Simulation summary

## clean Rh(111) single-crystal surface, ordered monolayer of the carboxylic acid C7H6O2 (R-COOH → RCOO* + ½ H2, R = phenyl), 4.02 molecules per nm², 2 per cell
rev-vdW-DF2 results
remark: this kind of calculation missed its lab check
adlayer thickness from the outermost atom of the uncoated surface to that of the adsorbates, disregarding hydrogen: 6.9 Å

## bare GaN(10-10), ordered monolayer of the carboxylic acid C19H38O2 (R-COOH → RCOO* + H*, R = octadecyl, H* on a surface anion), 2.43 molecules per nm², 2 per cell
rev-vdW-DF2 results
remark: this kind of calculation missed its lab check
adlayer thickness from the outermost atom of the uncoated surface to that of the adsorbates, disregarding hydrogen: 12.2 Å